First-principles data

the reaction cyclo[C(CH3)CH2CH2CH2CH2]* → cyclo[C(CH3)CH2CH2CH2CH]* + H* on Rh(111) by optB88-vdW//rev-vdW-DF2 (remark: not checked against measurements) -> reaction energy with each species adsorbed separately -0.43 eV
H-covered Ge0.875Sn0.125(001)-2×1, strained to the lattice of Ge (−1.9%), reaction H* + H* → H2(g) (recombinative desorption) at the two atoms of one dimer (Ge-H and Ge-H), 2.56 nm² cell by r2SCAN+rVV10 (remark: not checked against measurements; one random arrangement of the alloy) -> ΔE to the non-interacting products (reaction energy) 1.28 eV, reaction energy ΔE before by-product desorption, products adsorbed 1.22 eV, desorption energy of the gaseous product 0.05 eV
methylated amorphous SiO2 (a model of SiOCH), with 2.8 Si-CH3 and 1.4 OH per nm², reaction [C4H12NSi]* + Ru(chd)(CO)3 → [C4H12NSi]Ru(chd)(CO)2* + CO (Ru(chd)(CO)3 = tricarbonyl(1,3-cyclohexadiene)ruthenium) at a full inhibitor layer of bis(dimethylamino)dimethylsilane (bound by SiMe2(NMe2)2 + H* → SiC4H12N* + C2H7N; 0.7 per nm²), 1.45 nm² cell by r2SCAN+rVV10 (remark: not checked against measurements; one patch of a glass that a learned potential made; the slab may have a lower form) -> final-state energy with products adsorbed, relative to reactants at infinite separation 0.63 eV, reaction energy to the fully separated products, referenced to the separated reactants 0.78 eV
elementary step CHCO* + * → CHC* + O* on Mo(321) by rev-vdW-DF2 (remark: not checked against measurements) -> reaction energy with each species adsorbed separately -1.64 eV
decomposition of adsorbed SiI2N(C(CH3)(NCH3))(CH3) to adsorbed N,N'-dimethylacetamidinate and adsorbed SiI2 over the Ru/Si-terminated (110) surface of RuSi in the CsCl structure, Me-amd: N,N'-dimethylacetamidinate by RPBE//rev-vdW-DF2 (remark: not checked against measurements) -> reaction energy with each species adsorbed separately 0.47 eV
amorphous HfO2 with 6.7×10¹⁴ OH/cm², reaction O-H* + Ru(EtCp)2 → O-Ru(EtCp)* + EtCpH (Ru(EtCp)2 = bis(ethylcyclopentadienyl)ruthenium) at a full inhibitor layer of (dimethylamino)trimethylsilane (bound by SiMe3(NMe2) + H* → SiC3H9* + C2H7N; 2.5 per nm²), 1.19 nm² cell by optB88-vdW//r2SCAN+rVV10 (remark: not checked against measurements; one patch of a glass that a learned potential made) -> reaction energy to the fully separated products, referenced to the separated reactants 1.30 eV
elementary step N2H4* + * → NH2NH* + H* on Ru(10-15) by rev-vdW-DF2 (remark: not checked against measurements) -> reaction energy with each species adsorbed separately -0.56 eV
W (110), bare, reaction MoOCl4 → MoOCl3* + Cl* at a full inhibitor layer of butanethiol (bound by BuSH → C4H9* + S* + ½ H2; 2.7 per nm²), less one molecule per cell,, 1.48 nm² cell by optB88-vdW//r2SCAN+rVV10 (remark: not checked against measurements; other bonds change too) -> final-state energy with products adsorbed, relative to reactants at infinite separation -5.26 eV
surface dissociation step AlH(CH3)I* + * → Al(CH3)I* + H* on Al/Sc-terminated Al3Sc(111) by RPBE//rev-vdW-DF2 (remark: this method puts whole depositions too far uphill) -> reaction energy with each species adsorbed separately -0.38 eV
SiI2CH3* → CH3* + SiI2* on Cu(111) by optB88-vdW//rev-vdW-DF2 (remark: not checked against measurements) -> reaction energy with each species adsorbed separately 0.23 eV
the reaction Hf(NH3)Cl2* → Hf(NH2)Cl2* + H* on Hf/N-terminated HfN(100) by r2SCAN+rVV10//rev-vdW-DF2 (remark: this method puts whole depositions too far uphill; the program warned about an electronic state) -> reaction energy with each species adsorbed separately -1.22 eV
Ag(111) with a terrace Cl density of 3.5 per nm², etch step *AgCl + *Cl → AgCl2(g) (the Ag is an adatom, and takes Cl from the terrace), 1.15 nm² cell by r2SCAN+rVV10 (remark: not checked against measurements) -> reaction energy to the adsorbed product in its lowest form found -0.33 eV
elementary step CH3C(CH2)OH* + * → CH3C(CH)OH* + H* on Ir(111) by r2SCAN+rVV10//rev-vdW-DF2 (remark: not checked against measurements) -> reaction energy with each species adsorbed separately -0.18 eV
FSG (SiOF) with 7 at.% F (modeled as Si36F8O68), reaction Si-O + HCl → Si-Cl + H-O of one molecule with one Si-O bond, at one 1.59 Å bond picked as typical, with the attacked Si bonded to 1 F and 3 O, and the leaving O to 2 Si at an angle of 153° to the bond by PBE0-D3(BJ) on r2SCAN+rVV10 geometries (remark: the same calculation in r2SCAN+rVV10 missed its lab check on reaction energies; the glass is a bond-switching model; the attacked bond doesn't fully break) -> energy change on reaction, starting from the free gas and the gas-free glass (negative when favoured) 1.17 eV
bare GaN(10-10), reaction NH3(g) → NH2* + H* (dissociative adsorption; NH2 goes to the Al atom and H to the N atom) at two bonded surface atoms (bare Al and bare N), 1.32 nm² cell by HSE06-D3(BJ)//r2SCAN+rVV10 (remark: not checked against measurements; a state may be no true minimum) -> ΔE_rxn from the separated reactants to the product -2.35 eV
the reaction CH3NHC* → CH3NC* + H* on Ni-terminated δ-Ni2Si(100) (axes b < a < c) by RPBE//rev-vdW-DF2 (remark: not checked against measurements) -> reaction energy with each species adsorbed separately -0.42 eV
reaction SiH4* → SiH3* + H* on Si-terminated CoSi2(111) precovered with 3.6 CO per nm², 1.12 nm² cell by r2SCAN+rVV10//rev-vdW-DF2 (remark: not checked against measurements) -> reaction energy with each species adsorbed separately -0.68 eV
reaction of adsorbed RhF6 with adsorbed SiCl3 to form adsorbed RhF5 and SiCl3F on silicon-terminated RhSi(011) (MnP-type structure with b < a < c) by r2SCAN+rVV10//rev-vdW-DF2 (remark: this method puts whole depositions too far uphill) -> reaction energy with each species adsorbed separately -1.83 eV
splitting of surface-bound HN(CH3)2 into surface-bound N(CH3)2 and one hydrogen adatom on the (001) face of beta-Mo2N terminated by molybdenum and nitrogen by optB88-vdW//rev-vdW-DF2 (remark: not checked against measurements) -> reaction energy with each species adsorbed separately 0.00 eV
amorphous TiO2 with 4.1×10¹⁴ OH/cm², reaction [C2H3O2]* + Ru(tmm)(CO)3 → [C2H3O2]Ru(tmm)(CO)2* + CO (Ru(tmm)(CO)3 = tricarbonyl(trimethylenemethane)ruthenium) at a full inhibitor layer of acetic acid (bound by AcOH + OH* → C2H3O2* + H2O; 4.1 per nm²), less one molecule per cell,, 1.46 nm² cell by ωB97M-V//r2SCAN+rVV10 (remark: not checked against measurements; its electronic state is in doubt; one patch of a glass that a learned potential made) -> reaction energy to the fully separated products, referenced to the separated reactants 0.71 eV
surface dissociation step CH2CH* + * → CH2C* + H* on Al/Co-terminated CoAl(110) by optB88-vdW//rev-vdW-DF2 (remark: not checked against measurements) -> reaction energy with each species adsorbed separately -0.47 eV
Si0.5Ge0.5(100)-(2×1):H (1 H per dimer atom), reaction Si-H* + Hf(NMe2)4 → Si-Hf(NMe2)3* + HNMe2 (Hf(NMe2)4 = tetrakis(dimethylamido)hafnium), 1.22 nm² cell by rev-vdW-DF2//r2SCAN+rVV10 (remark: not checked against measurements; one random arrangement of the alloy) -> final-state energy with products adsorbed, relative to reactants at infinite separation -0.61 eV, reaction energy to the fully separated products, referenced to the separated reactants -0.15 eV, desorption energy of the gaseous by-product 0.46 eV
the reaction cyclo[CH2CH2CH2CH2CH]* → cyclo[CH2CH2CH2CHCH]* + H* on Ni(111) by RPBE//rev-vdW-DF2 (remark: not checked against measurements) -> reaction energy with each species adsorbed separately -0.39 eV
amorphous Al2O3 with 7.2×10¹⁴ OH/cm², reaction [C5H7O2]* + MoOCl4 → Cl* + [C5H7O2]MoOCl3* at a full inhibitor layer of acetylacetone (enol) (bound by Hacac + OH* → C5H7O2* + H2O; 3.6 per nm²), 1.11 nm² cell by rev-vdW-DF2//r2SCAN+rVV10 (remark: not checked against measurements; a product has no bond to the surface, and might desorb; one patch of a glass that a learned potential made; the slab has a lower form) -> final-state energy with products adsorbed, relative to reactants at infinite separation -1.11 eV